Computed values

* single interstitial Rh atom in a-CaMgSi<sub>2</sub>O<sub>6</sub>, charge +1, mean over cells: HSE06 on r²SCAN geometries (remark: not checked against measurements; a learned potential made the glass; a lower path may be missing) barrier to diffuse 10 Å from its lowest-energy site 2.02 eV
* single interstitial Ir atom in a-GeSe, charge 0, mean over cells: PBEsol on r²SCAN geometries (remark: not checked against measurements; a learned potential made the glass; charge or spin leaves the guest in some cells; a saddle is unconfirmed; a lower path may be missing) barrier to diffuse 10 Å from its lowest-energy site 2.44 eV
* single interstitial Ir atom in a-AlN, charge 0, mean over cells: DD-PBE0 on r²SCAN geometries (remark: not checked against measurements; a learned potential made the glass; a lower path may be missing) barrier to diffuse 10 Å from its lowest-energy site 3.73 eV
* single interstitial Li atom in a-TiSi<sub>2</sub>O<sub>6</sub>, charge +1, mean over cells: PBEsol on r²SCAN geometries (remark: not checked against measurements; a learned potential made the glass) barrier to diffuse 10 Å from its lowest-energy site 0.71 eV